First-principles data

[DD-r2SCANH+SOC] CaGaH5 (P21, monoclinic): calculated band-gap energy = 4.3 eV